DFT results

r²SCAN gives W-for-Cu substitution at the coincidence-site-lattice interface of θ-CuAl$_{2}$(001) (Al-terminated) and TaN(0001) (WC-type, Ta-terminated) (interfacial solute density of one atom per 1.08 nm², 3:15 surface cells in coincidence at 15°, TaN side strained by 0.1% and -3.7%) (remark: not checked against measurements; an idealized interface, with no sites tried inside the TaN) a segregation energy from a substitutional site in bulk CuAl2 (negative if bound) (most stable site) of -1.38 eV.
rev-vdW-DF2 gives Cu-site Sn at the Al-terminated θ-CuAl$_{2}$(001)–BLG coincidence interface (area per solute 1.08 nm², commensurate at 3:20 surface cells, twist angle of 15°, in-plane strains of 3.5% and -0.4% in the graphene) (remark: not checked against measurements; an idealized interface, with no sites tried inside the graphene) a segregation energy from a substitutional site in bulk CuAl2 (negative if bound) (most stable site) of -1.00 eV.